HISS predicts that an O vacancy with added H near the interface of HfO2/SiO2 on Si0.75Ge0.25(001) strained to Si (0.1 Å inside the amorphous SiO2 layer, measured from interface 1 with the upper (001) face of Si0.75Ge0.25) (remark: one site in one model; shallow levels aren't counted) has a stable charge state q at E_F = E_V (Si0.75Ge0.25) of 1 e and a most stable defect charge when the Fermi energy is at the bottom of the Si0.75Ge0.25 conduction band of -1 e. HISS predicts that interstitial H near the SiO2/Si0.75Ge0.25(001) interface, with Si0.75Ge0.25 strained to match Si (6.8 Å inside Si0.75Ge0.25 from interface 2, neighbours 1 Ge + 1 Si (charge +1) and 1 Si (charge -1)) (remark: one site in one model; shallow levels aren't counted; its depth differs with its charge) has a stable charge state q at E_F = E_V (Si0.75Ge0.25) of 1 e and a most stable defect charge when the Fermi energy is at the bottom of the Si0.75Ge0.25 conduction band of -1 e.